With r2SCAN+rVV10, we obtain for partially Cl-exchanged GaN(10-10) (6.1 OH per nm² replaced by Cl), originally with one OH on each top Ga and one H on each top N (0.99 nm² supercell) a q_Ga from Bader analysis before modification, averaged over surface Ga that will bond to 1 added Cl of 1.75 e, a Q_Bader (mean, after modification) of surface Ga bonded to 1 added Cl of 1.67 e, a mean Ga–N back-bond length before modification, for back bonds that stay intact, surface Ga bonded to 1 of the added Cl of 1.946 Å and a mean bond distance from surface Ga carrying 1 added Cl to its back-bonded N neighbours, intact bonds, after modification of 1.945 Å.